First-principles data

Compound, System, Theory, Remark, Vertical CTL (+1 → 0) referenced to the VBM of a-InGaZn4O7 [eV], Ionic relaxation energy in charge state 0 after a vertical transition from charge state +1 [eV], ΔQ (+1/0) [amu^½ Å]
O interstitial near the amorphous HfO2/amorphous InGaZn4O7 interface, "depth 0.1 Å in amorphous InGaZn4O7 measured from interface 2, 2 O bonds in the +2 charge state, 1 Ga + 1 Hf + 1 Zn bonds in the -2 charge state", HSE06, one site in one model; the glass itself may hold the carrier; this method missed its lab check; includes rebonding, 3.29, 1.57, 20.3